We ran DFT-PBEsol on the (101) facet of Ta5Nb4Pd [P4/mmm] (film thickness 12.8 Å) and found that its electron work function is 3.68 eV.
When the (001) facet of NpSe [Fm-3m] (film thickness 11.4 Å) is calculated with DFT (LDA), the electron work function is 3.34 eV.
When a sheet of Ta2S [P4/nmm] (1 layer) is calculated with r2SCAN+D3(BJ), the electron work function is 3.75 eV.
We ran r2SCAN+SOC on the (100) facet of SmNi2Si2 [I4/mmm] (film thickness 4.0 Å) and found that its electron work function is 3.87 eV.
When the (11-20) facet of HfTiN [P3m1] (film thickness 9.3 Å) is calculated with DFT-HSE06, the electron work function is 3.10 eV.
We ran DFT-PBEsol on the (100) facet of Ag3Te [I4/mmm] (film thickness 10.7 Å) and found that its electron work function is 4.45 eV.
We ran r2SCAN+rVV10 on the (100) facet of CaGa2Al2 [P4/nmm] (film thickness 4.3 Å) and found that its electron work function is 4.02 eV.
When the (110) facet of W2Mo13 [P-1] (film thickness 8.4 Å) is calculated with DFT-HSE06 (remark: doubtful: a label or description may not fit the structure that was computed), the electron work function is 3.59 eV.
When the (110) surface of CaSc4Zn5 [P4/mmm] (7.1 Å film) is calculated with DFT-HSE06, the electron work function is 3.78 eV.
When a 2D form of NbSn2S6 [C2/m] (1L nanosheet) is calculated with r2SCAN+rVV10, the electron work function is 5.77 eV.
We ran DFT (LDA) on the (100) facet of Cu8Ge [I4/mmm] (film thickness 7.6 Å) and found that its electron work function is 4.87 eV.
When the (10-10) facet of Rh2Au3Zn4 [P-3m1] (film thickness 11.1 Å) is calculated with r2SCAN+SOC, the electron work function is 4.70 eV.
When the (10-11) facet of NiCu2Sn4 [R-3m] (film thickness 10.8 Å) is calculated with DFT-r2SCAN, the electron work function is 4.42 eV.
When the (110) facet of RuCoNi [I4mm] (film thickness 10.8 Å) is calculated with DFT-PBEsol, the electron work function is 4.98 eV.
When the (311) facet of face-centered cubic Ir (film thickness 3.5 Å) is calculated with DFT-PBEsol, the electron work function is 5.29 eV. In the lab, Ir (fcc, Fm-3m) shows a work function of 5.03 eV (thermal work function).
When the (110) facet of FeCoZn [I4mm] (film thickness 10.1 Å) is calculated with DFT-r2SCAN, the electron work function is 4.96 eV.
We ran DFT-PBEsol on the (010) facet of Sr3Au2Ga4 [C2/m] (film thickness 4.5 Å) and found that its electron work function is 2.81 eV.
When the (11-20) surface of Hf4GaSnN2 [P-6m2] (8.0 Å film) is calculated with DFT-HSE06, the electron work function is 3.44 eV.
When a 2D form of Nb2WS4Se2 [Cm] (1L nanosheet) is calculated with rVV10 (remark: doubtful), the electron work function is 6.01 eV.
We ran BEEF-vdW on the (11-20) facet of Ru2PtAg [R3m] (film thickness 4.1 Å) and found that its electron work function is 4.78 eV.
We ran DFT-r2SCAN on the (110) facet of RhAl4Ge [I41/amd] (film thickness 8.4 Å) and found that its electron work function is 4.33 eV.
When the (010) facet of Ag3SiTe4 [Pmn21] (film thickness 7.6 Å) is calculated with DFT-HSE06, the electron work function is 5.56 eV.
When the (110) facet of V5WRu4 [P4/mmm] (film thickness 6.3 Å) is calculated with r2SCAN+SOC, the electron work function is 4.76 eV.
When the (100) facet of Pt8Ge [I4/mmm] (film thickness 8.3 Å) is calculated with DFT-HSE06, the electron work function is 5.15 eV.